compound; theory; remark; result
Fm-3m La(111) on Fm-3m CaF2(111); r2SCAN+rVV10 with HSE06 band edges; this method failed a lab check: a barrier's change between two metals on one substrate; "electron barrier 1.76 eV; hole barrier 7.73 eV"
FeNi3(110)/AlN(11-20); r2SCAN+rVV10 with HSE06 band edges; this method failed a lab check: a barrier's change between two metals on one substrate; "electron barrier 3.14 eV; hole barrier 2.51 eV"
SrSnO3(001)/Ni(001) interface; r2SCAN+rVV10 with HSE06 band edges; -; electron barrier 0.428 eV
I4/mmm WSi2(101) on F-43m InP(110); r2SCAN+rVV10 with HSE06 band edges; this method failed a lab check: a barrier's change between two metals on one substrate; "electron barrier 0.0490 eV; hole barrier 1.33 eV"
Cu3Al(001)/AlGaN2(010) [wurtzite (10-10)]; r2SCAN+rVV10 with HSE06 band edges; this method failed a lab check: a barrier's change between two metals on one substrate; "electron barrier 1.94 eV; hole barrier 2.45 eV"
ZrC(100)/ZnSe(110); r2SCAN+rVV10 with HSE06 band edges; this method failed a lab check: a barrier's change between two metals on one substrate; "electron barrier 0.811 eV; hole barrier 1.53 eV"
α-W(110)/MgAl2O4(110); r2SCAN+rVV10 with HSE06 band edges; this method failed a lab check: a barrier's change between two metals on one substrate; "electron barrier 3.00 eV; hole barrier 4.27 eV"
SiTe2(10-10)/LiH(100); r2SCAN+rVV10 with HSE06 band edges; this method failed a lab check: a barrier's change between two metals on one substrate; "electron barrier 2.98 eV; hole barrier 0.982 eV"
β-gallia-structured Ga2O3(010)/Bi(0001) interface; r2SCAN+rVV10 with HSE06 band edges; -; electron barrier 1.25 eV
MoP(10-10)/4H SiC(10-10); r2SCAN+rVV10 with HSE06 band edges; this method failed a lab check: a barrier's change between two metals on one substrate; "electron barrier 1.54 eV; hole barrier 1.61 eV"
Sn(110)/NaI(100); r2SCAN+rVV10 with HSE06 band edges; this method failed a lab check: a barrier's change between two metals on one substrate; "electron barrier 2.65 eV; hole barrier 1.82 eV"
HoTl(100)/BeS(110); r2SCAN+rVV10 with HSE06 band edges; "this method failed a lab check: a barrier's change between two metals on one substrate; 4f levels left out"; "electron barrier 0.958 eV; hole barrier 3.12 eV"